Simulation summary

Crystal	System	Theory	Remark	Result
interstitial H in amorphous In-Ga oxide (In:Ga = 1:1)	mean over 5 sites with 3 In around the hydroxyl's O, Fermi level at the conduction band minimum, against ½H2	HSE06	a learned potential made the glass; not checked against measurements	defect formation energy E^f[X^q] for q = +1 -0.60 eV
CH$_{3}$CCH$_{2}$N(CH$_{3}$)CH$_{3}$ adsorbed on the Ni/Si-terminated NiSi(111) surface	-	r2SCAN+rVV10//rev-vdW-DF2	the same calculation in rev-vdW-DF2 missed its lab check	formation energy referenced to gas-phase CH$_{4}$, NH$_{3}$ and H$_{2}$ 3.26 eV
amorphous indium gallium zinc oxide (In:Ga:Zn = 1:2:1 in atomic ratio) with interstitial hydrogen	mean across 3 OH sites, each with 2 In and 1 Zn next to its O, Fermi level at the bottom of the conduction band, with respect to ½H$_{2}$	HSE06	a learned potential made the glass; not checked against measurements	defect formation energy E^f[X^q] for q = +1 -0.54 eV
SiFI–TiSi$_{2}$(131) adsorption system (Strukturbericht C54 substrate, Si/Ti termination, Miller indices in the a < b < c setting)	-	optB88-vdW//rev-vdW-DF2	the same calculation in rev-vdW-DF2 missed its lab check; some starts fell apart, so it may be short-lived	ΔE$_{f}$ [HF(g)/SiH$_{4}$(g)/HI(g)/H$_{2}$(g) reference] -3.77 eV
CH$_{3}$CH adsorbed on the Al/Rh-terminated RhAl(110) surface	-	rev-vdW-DF2	this method missed its lab check	formation energy relative to CH$_{4}$(g) and H$_{2}$(g) 1.85 eV
interstitial N$_{2}$ molecule in a-InGaZnO of composition In:Ga:Zn = 1:4:1	site next to a void, relaxing at q = 0 to an N$_{2}$ molecule with one N–Zn bond of 2.44 Å and no metal bond on the other N, Fermi level at the CBM, referenced to gas-phase N$_{2}$	r²SCAN	a learned potential made the glass; not checked against measurements; without dispersion; one site in one model	defect formation energy E^f[X^q] for q = 0 0.72 eV
substitutional F on the O site in amorphous In-Ga-O (In:Ga = 1:5)	averaged across sites, E$_{F}$ at the CBM, relative to half the F$_{2}$ and half the O$_{2}$ energies	r²SCAN	a learned potential made the glass; not checked against measurements	defect formation energy E^f[X^q] for q = +1 -0.37 eV
interstitial H near the monoclinic ZrO$_{2}$(001)/amorphous SiO$_{2}$ interface	4.7 Å into the monoclinic ZrO2 from interface 1, bonded to 1 O at charge +1, bonded to 3 Zr at charge -1, Fermi level at the VBM of monoclinic ZrO2, against H2 molecules	r²SCAN	one site in one model; the H stays a proton, with its electrons on the stack's own atoms; not checked against measurements	E^f (q = 0) 2.15 eV